Simulation summary

At the PBEsol level, monoclinic Sr2YBiO6 (#12) shows a bulk modulus B of 127 GPa.